m-HfO₂, vacancy–N complex (V(O)–N(O)), on O bonded to 3 Hf at 2.08 Å on average and O bonded to 3 Hf at 2.08 Å on average, magnetization 1 μB per cell at charge +2 and 0 μB per cell at charge +1, not the lowest-energy form at charge +1 by HISS (remark: one charge is never the lowest (negative U); the host also self-traps holes; such barriers missed their lab check, and real ones can be far lower) -> Eb,p (classical, CC diagram, q = +1 before capture) 0.31 eV, hole capture barrier from Marcus theory (initial charge state +1) 0.29 eV
low-cristobalite SiO₂(101) (single-silanol coverage: 4.9 nm⁻²), band of the Mo-O stretch of O bonded to Mo (one mode per cell) at the reacting site before the step O-MoOCl3* + NH3 → O-MoOCl2(NH2)* + HCl (earlier: MoOCl4 binds at O-H and loses Cl as HCl), 1.6 nm² supercell by rev-vdW-DF2 (remark: not checked against measurements) -> IR band intensity per simulation cell (electric field along the surface normal) 9.3 km/mol